Simulation summary

Ag (Fm3̄m), unsupported Ø 0.48 nm nanowire with [110] axial orientation, made, 3-atom repeat unit, competing spin configuration, largest atomic moment 0.03 μB, sum of moments 0.09 μB / r2SCAN (remark: not checked against measurements; another spin state competes) / Sharvin conductance per unit area for current along the wire axis at 300 K: 1.30 ×10¹⁵ S/m²